| Crystal | Case | Theory | Result |
|---|---|---|---|
| zinc-blende SnSi | biaxially strained by -1.5% in the (111) plane | PBE+D3 | strain energy 5.383 meV/atom; average of the two in-plane principal stresses (tension taken as positive) -2.111 GPa |
| tsumoite (BiTe) | under +1.5% shear between [0001] and [1-100] | PBE+D4 | strain energy 0.935 meV/atom; shear stress 0.599 GPa |